## zincblende gallium(III) arsenide (space group F-43m), Cr_Ga defect, charge -1, spin 2, about Cs symmetry, nucleus: Ga with 4 As at 2.41 to 2.46 Å, 4.07 Å from the atom with the most spin
HSE06 results
remark: the isotropic part lacks core polarization
isotropic ⁶⁹Ga hyperfine coupling a: 31.8 MHz
axial ⁶⁹Ga hyperfine coupling b (A∥ = a + 2b): 0.84 MHz

## beta-Ga2O3 (space group C2/m), Ca on Ga's site next to a vacancy of Ga, charge -1, spin 1/2, on the Ga site with 4 O at a mean 1.84 Å and the Ga site with 6 O at a mean 2.00 Å, about C1 symmetry, nucleus: Ga with 4 O at 1.80 to 1.97 Å, 2.71 Å from the atom with the most spin
HSE06 results
remark: the isotropic part lacks core polarization
isotropic ⁶⁹Ga hyperfine coupling a: -43.5 MHz
axial ⁶⁹Ga hyperfine coupling b (A∥ = a + 2b): -1.58 MHz

## wurtzite gallium(III) nitride, Ag_Ga defect, charge -1, spin 1/2, about C3v symmetry, nucleus: Ga with 4 N at 1.92 to 1.96 Å, 1.92 Å from the atom with the most spin, mean of 3 alike
r2SCAN on HSE06 geometries results
remark: the isotropic part lacks core polarization; in a test radical the isotropic part was over 25% off the all-electron value
isotropic ⁶⁹Ga hyperfine coupling a: -57.4 MHz
axial ⁶⁹Ga hyperfine coupling b (A∥ = a + 2b): 0.86 MHz

## zinc-blende GaP (space group F-43m), Sb on Ga's site, charge -1, spin 1/2, about C3v symmetry, nucleus: Ga with 4 P at 2.36 Å, 8.34 Å from the atom with the most spin, mean of 3 alike
DD-PBE0 on HSE06 geometries results
remark: the isotropic part lacks core polarization
isotropic ⁶⁹Ga hyperfine coupling a: 40.7 MHz
axial ⁶⁹Ga hyperfine coupling b (A∥ = a + 2b): 1.30 MHz

## IGZO (space group P2/m), nearest-neighbor W_In–Li_Zn pair, Ga and Zn ordered in rows, charge +1, spin 1/2, on the In site with 6 O at a mean 2.19 Å, about C1 symmetry, nucleus: Ga with 5 O at 1.84 to 2.11 Å, 3.6 Å from the atom with the most spin
r2SCAN on HSE06 geometries results
remark: sensitive to the k-mesh; the isotropic part lacks core polarization; in a test radical the isotropic part was over 25% off the all-electron value
isotropic ⁶⁹Ga hyperfine coupling a: 31.4 MHz
axial ⁶⁹Ga hyperfine coupling b (A∥ = a + 2b): 1.50 MHz

## theta-aluminum oxide, nearest-neighbor Hf_Al–Ga_Al pair, charge 0, spin 1/2, on the Al site with 4 O at a mean 1.77 Å and the Al site with 6 O at a mean 1.93 Å, about C1 symmetry, nucleus: Ga with 4 O at 1.86 to 1.87 Å, part of the defect, 2.93 Å from the atom with the most spin
DD-PBE0 on HSE06 geometries results
remark: this charge is never the stable one; the isotropic part lacks core polarization
isotropic ⁶⁹Ga hyperfine coupling a: 545 MHz
axial ⁶⁹Ga hyperfine coupling b (A∥ = a + 2b): 28.8 MHz